DFT results

monoclinic HfO2 (space group P21/c), Mg on Hf's site next to Ti on Hf's site | hybrid DFT (HSE06) | net spin magnetic moment ms at defect charge 0: 0 μ_B | net spin magnetic moment ms at defect charge -2: 0 μ_B | net spin magnetic moment ms at defect charge -3: 1 μ_B